{"compound": "outward diffusion of H at the Nb(110) surface", "system": "1.6 H atoms/nm², from its most stable site 2.15 to 4.3 Å deep to that up to 2.15 Å deep, no tunneling", "method": "rev-vdW-DF2 + harmonic transition-state theory", "log10 of the rate coefficient in 1/s at 200 °C": 9.8, "log10 of the rate coefficient in 1/s at 300 °C": 10.4, "log10 of the rate coefficient in 1/s at 400 °C": 10.9}